[r2SCAN+rVV10] O(2×2)/Ru(0001) surface with hcp-site O at 1/4 ML coverage, surface Ru atom (bonded to H and 9 Ru, and to As of the adsorbate; 1.1 Å below the adsorbate-free surface's top heavy atom) beside reacted AsH3 (split into As (on Ru) and 3 × H (on Ru)), surface coverage 0.99 nm⁻² (remark: other products may be lower): bond length d(Ru-H) = 1.78 Å, length of the shortest ruthenium–ruthenium bond = 2.61 Å, maximum bond distance r_max(Ru–Ru) = 2.76 Å, ruthenium–arsenic bond distance to the adsorbate = 2.40 Å